First-principles data

Compound  Space group  Case  Method  Relative enthalpy ΔH vs. the R3c polymorph [meV atom⁻¹]
BiScO3  P4mm, tetragonal  under 5 GPa  r²SCAN  110.7